First-principles data

Compound; Symmetry; Method; Density [g/cc]; Energy above the lowest-energy combination of other phases [meV/atom]; Cohesive energy of the solid [eV atom⁻¹]
KNbMoO6; No. 1; r2SCAN; 3.77; 20; 5.81